According to r²SCAN, weberite InMgNa2F7 has an energy above the ground-state hull of 0.0 meV per atom, a cohesive energy of 4.31 eV/atom and a ρ of 3.80 g/cm3.
According to r²SCAN, Co8CrZr3 in R3m has an average volume of zirconium atoms by Bader partitioning of 13.5 Å³, an average volume of chromium atoms by Bader partitioning of 12.9 Å³ and an average volume of cobalt atoms by Bader partitioning of 13.6 Å³.
At the r2SCAN+rVV10 level, NpPm2Rb2S6 in C2/m shows a hole effective mass along the b axis of 2.8 m_e and an effective mass of holes in the a direction of 8.0 m_e.
According to r²SCAN, LaYCrN4 in P21/m has an elastic constant C46 of -13.8 GPa.
According to r2SCAN+rVV10, LaYBiAs in R3m has a shear modulus of elasticity of 39.3 GPa, a Young's modulus of elasticity of 98.3 GPa, a Poisson's coefficient ν of 0.25, a ρ of 7.06 g/cm3, a K of 65.9 GPa and a Ranganathan–Ostoja-Starzewski anisotropy index of 1.1.
At the r2SCAN+U+rVV10 level, InMnLiI4 in P21/m shows a V_zz at the Li nucleus of -0.058 ×10²¹ V/m², a Li quadrupolar asymmetry parameter η_Q of 0.02, an unsigned quadrupole coupling constant (QCC) of Li of 0.056 MHz, a highest-frequency Li NQR line of 0.028 MHz, a V_zz at the Mn nucleus of -2.67 ×10²¹ V/m² and a Mn quadrupolar asymmetry parameter η_Q of 0.11.
According to r²SCAN, Sc4Ir3Ga in P4/mmm has a bulk resistivity times mean free path along the axis where the product is largest of 23.6 ×10⁻¹⁶ Ω m² and a transport spin polarization P_t of 33 %.
Experimentally, Co(IO3)2 (phase not stated) has a density of 5.08 g/cm³ and a formation enthalpy of -520.2 kJ/mol (298.15 K). At the r²SCAN level, Co(IO3)2 in P21 shows an energy above the ground-state hull of 17 meV per atom, a cohesive energy of 3.22 eV/atom, a ρ of 5.12 g/cm3 and a formation energy per atom including spin-orbit coupling of -0.508 eV/atom.
According to r2SCAN shifted to the HSE06 gap, MoBa3O6 in R-3 has an ordinary refractive index at 589 nm of 2.14 and a RI at 589 nm (along c) of 2.11.
At the r²SCAN level, Ag2TeO5 in Cc shows an effective mass of electrons at an angle of 10° to the normal of the (100) plane of 1.5 m_e, an electron effective mass along the b axis of 3.3 m_e and an electron effective mass along a direction 10° from [001] of 16 m_e.
At the r2SCAN+rVV10 level, Au3SbTe in R3m shows an Au 5d projected DOS at the Fermi level (states/eV per Au atom) of 0.027, a Sb 5s projected DOS at the Fermi level (states/eV per Sb atom) of 0.001, a Sb 5p projected DOS at the Fermi level (states/eV per Sb atom) of 0.047, a Te 5s projected DOS at the Fermi level (states/eV per Te atom) of 0.001 and a Te 5p projected DOS at the Fermi level (states/eV per Te atom) of 0.022.
According to r2SCAN+rVV10, Fr2NpS4 in I4/mmm has an atomic volume of 33.5 A^3/atom.